First-principles data

With rev-vdW-DF2, we obtain for SiH2F* → SiH2* + F* on Si-terminated HfSi(210) (b < c < a) a length of the breaking F-Si bond in the transition state of 2.25 Å, an imaginary frequency of the transition state (magnitude, rigid slab) of 189 1/cm, a net QTAIM charge on the adsorbate in the transition state of -0.88 e and a change in forward activation energy on including zero-point energy of -0.05 eV.